| Compound | Space group | Case | Functional | Remark | Result |
|---|---|---|---|---|---|
| alpha-quartz silicon(IV) oxide | - | (0001) slab, 5.5 Å film | GGA-PBEsol | doubtful: the pseudopotential, basis or grid may have caused an error | average nearest-neighbor distance 1.586 Å; shortest interatomic contact 1.530 Å |
| PdNiGe2 | Pmc2_1 | (010) slab, 6.0 Å film | GGA-PBEsol | - | average nearest-neighbor distance 2.411 Å; slab thickness between the outermost nuclei 4.756 Å; shortest interatomic contact 2.397 Å |
| Ba2LaNbO6 | C2/m | (010) slab, 12.1 Å film | GGA-PBEsol | - | average nearest-neighbor distance 2.153 Å; slab thickness between the outermost nuclei 11.32 Å; shortest interatomic contact 1.840 Å |
| rhombohedral BiAlO3 | - | (11-20) slab, 10.7 Å film | GGA-PBEsol | - | average nearest-neighbor distance 1.940 Å; slab thickness between the outermost nuclei 10.14 Å; shortest interatomic contact 1.797 Å |